Simulation summary

[HSE06] wurtzite AlN [P6₃mc], Ir replacing Al, charge -1, spin 3/2, about C3v symmetry, nucleus: Al with 4 N at 1.84 to 1.91 Å, 3.01 Å from the atom with the most spin, mean of 3 alike (remark: the isotropic part lacks core polarization): isotropic ²⁷Al hyperfine coupling a = 3.79 MHz, axial ²⁷Al hyperfine coupling b (A∥ = a + 2b) = 0.56 MHz
[PBEsol on HSE06 geometries] alpha-Al₂O₃ [R3̄c], vanadium replacing Al, charge 0, spin 1, about C3 symmetry, nucleus: Al with 6 O at 1.85 to 1.97 Å, 2.81 Å from the atom with the most spin, mean of 3 alike (remark: the isotropic part lacks core polarization): isotropic ²⁷Al hyperfine coupling a = 3.89 MHz, axial ²⁷Al hyperfine coupling b (A∥ = a + 2b) = 0.86 MHz